First-principles data

Within DFT (PBEsol), NbRh5 [Cmmm] is found to have a lowest optical phonon at the zone centre (negative if imaginary) of 152.8 cm⁻¹. Within PET-OMAD-S (machine-learned potential), rhombohedral V3Ru2Ga2 [R-3m, #166] is found to have a lowest optical phonon at the zone centre (negative if imaginary) of 129.9 cm⁻¹. tetragonal Cu8Al [I4/mmm, #139] was studied in DFT (PBEsol), where its lowest optical phonon at the zone centre (negative if imaginary) equals 143.6 cm⁻¹. orthorhombic Au4CuGa [Cmmm, #65] was studied in DFT (PBEsol), where its lowest optical phonon at the zone centre (negative if imaginary) equals 60.72 cm⁻¹.